At the PBEsol level, VCu3S2Te2 in Cmm2 shows a B0 of 44 GPa.